- LaHf2Ir2 (I4/mmm), Mössbauer signal from 193Ir nuclei: r2SCAN meta-GGA Ir Mössbauer ΔEQ -3.08 mm/s, Vzz(Ir) -20.0 ×10²¹ V/m², iridium electric field gradient (EFG) asymmetry parameter 0.00
- VNiIrGa (I-4m2), Mössbauer signal from 193Ir nuclei: r2SCAN meta-GGA Ir Mössbauer ΔEQ -0.51 mm/s, Vzz(Ir) -3.34 ×10²¹ V/m², iridium electric field gradient (EFG) asymmetry parameter 0.00
- K5AuPoO2 (P4/mmm), Mössbauer signal from 197Au nuclei: r2SCAN+rVV10 Au Mössbauer ΔEQ -6.23 mm/s, Vzz(Au) -58.7 ×10²¹ V/m², gold electric field gradient (EFG) asymmetry parameter 0.00
- La2NiIrB2N2 (P-4m2), Mössbauer signal from 193Ir nuclei: r2SCAN meta-GGA Ir Mössbauer ΔEQ 5.54 mm/s, Vzz(Ir) 35.9 ×10²¹ V/m², iridium electric field gradient (EFG) asymmetry parameter 0.00
- La8Ir3 (R-3), Mössbauer signal from 193Ir nuclei: r2SCAN meta-GGA Ir Mössbauer ΔEQ -3.27 mm/s, Vzz(Ir) -20.7 ×10²¹ V/m², iridium electric field gradient (EFG) asymmetry parameter 0.38
- La3Ag2Au (P4/mmm), Mössbauer signal from 197Au nuclei: r2SCAN meta-GGA Au Mössbauer ΔEQ -0.35 mm/s, Vzz(Au) -3.27 ×10²¹ V/m², gold electric field gradient (EFG) asymmetry parameter 0.00
- La2IrSi3 (Fmmm), Mössbauer signal from 193Ir nuclei: r2SCAN meta-GGA Ir Mössbauer ΔEQ 7.21 mm/s, Vzz(Ir) 46.7 ×10²¹ V/m², iridium electric field gradient (EFG) asymmetry parameter 0.07
- Ag7Au2In2Sn (Imm2), Mössbauer signal from 197Au nuclei: r2SCAN meta-GGA Au Mössbauer ΔEQ -1.38 mm/s, Vzz(Au) -12.1 ×10²¹ V/m², gold electric field gradient (EFG) asymmetry parameter 0.69